Calculated properties

1. 1T-iridium ditelluride: G₀W₀@r2SCAN lifetime of electrons at 2 eV by G0W0 13.6 fs, inelastic mean free path of electrons at 2 eV by G0W0 7.6 nm, inelastic mean free path of electrons at 5 eV by G0W0 2.2 nm, lifetime of holes at 2 eV by G0W0 3.6 fs, inelastic mean free path of holes at 2 eV by G0W0 1.1 nm
2. ScFeCo2 [No. 166]: DFT (r2SCAN) largest atomic moment 2.80 μB, magnetisation 1.05 T, lead of parallel spins over the best other order 144 meV per magnetic atom
3. potassium tetratitanate [No. 12]: hybrid DFT (HSE06) volume 13 Å³/atom
4. ScTiN2 [No. 166]: DFT (PBEsol) energy of formation -2.0 eV/atom
5. Cu3TiS4 [No. 215]: Meep, on r2SCAN wire-grid extinction ratio at 365 nm 14.9 dB, wire-grid transmittance at 365 nm 73 %
6. Cd5OS4 [No. 119]: r2SCAN+rVV10 shear modulus 15 GPa, Young's modulus 42 GPa
7. gurimite (barium orthovanadate): r2SCAN+rVV10 net moment 0.0 μB/atom
8. Ti5Ga3B [No. 193]: DFT (r2SCAN) spin polarisation of the current, negative for the minority spin 0.00 %, lowest plasma frequency of any direction 1.43 eV, highest plasma frequency of any direction 2.50 eV, resistivity times mean free path 30.7 10⁻¹⁶ Ω m², resistivity times mean free path, along the best axis 18.5 10⁻¹⁶ Ω m², resistivity times mean free path, along the worst axis 45.9 10⁻¹⁶ Ω m²
9. Ti2GeC MAX phase: linear response in r2SCAN electron-phonon coupling λ 0.362
10. Bi12ScO20 [No. 197]: DFT (r2SCAN) energy of formation -1.4 eV/atom
11. FeNi8 [No. 139]: DFT (r2SCAN) width of the hyperbolic range of photon energy 0.00 eV, chroma C* 1, lightness L* 86.2, redness a* -1, yellowness b* 0.0, least plasma energy over polarisations 6.49 eV
12. Li8Fe4O11 [P1]: HSE06, on the structure from r2SCAN+U+rVV10 electronic permittivity 4.54
13. AgAlTe2 [I-42d], temperature: 300: hybrid DFT (HSE06) lattice thermal conductivity in its best direction at 300 K by the Boltzmann equation in HSE06 2.00 W/(m K), mean lattice thermal conductivity with one isotope of each element at 300 K by the Boltzmann equation in HSE06 1.96 W/(m K), share of the heat-carrying phonons' scattering that is by four-phonon collisions at 300 K by the Boltzmann equation in HSE06 22.3 %, free path beyond which half of the heat is carried at 300 K by the Boltzmann equation in HSE06 88.9 nm, lattice thermal conductivity along a at 300 K by the Boltzmann equation in HSE06 2.00 W/(m K), lattice thermal conductivity along b at 300 K by the Boltzmann equation in HSE06 2.00 W/(m K)
14. pyrite-type SnN2: DFT (r2SCAN) volume 11 Å³/atom
15. Ca2CeO4 [No. 55]: a photodiode's simulation (drift-diffusion, with HSE06's gap and AMSET on r2SCAN's bands) quantum efficiency at 266 nm 95 %
16. inverse spinel nickel ferrite [No. 74]: DFT (r2SCAN) volume 10 Å³/atom